First-principles data

## Cu4CdHgBr8 (Amm2)
GFN1-xTB (tight binding) results
θ_D from the mean sound velocity: 129.5 K

## orthorhombic iridium bismuth telluride (IrBiTe) (Pmn2₁)
GGA-PBEsol results
θ_D from the mean sound velocity: 254.0 K